DFT results

HSE06 on r²SCAN geometries predicts that an O atom (bonded to 1 In, 1 Ga and 2 Zn; to 1 In, 1 Ga and 1 Zn without the defect; 3.16 Å from the defect) at interstitial H (charge -1; as a hydroxyl; nearest metals Ga at 2.4 Å, Ga at 2.4 Å, Zn at 2.5 Å, In at 3.1 Å and In at 3.2 Å) in a-InGaZnO4 (cooling rate 3 K/ps) (remark: such values missed their lab check; a learned potential made the glass; metals trap two of the electrons, and in HSE06 such forms are almost never as stable as charge +1; includes a lasting rearrangement of the glass) has a ¹⁷O quadrupolar coupling constant C_Q of -2.58 MHz.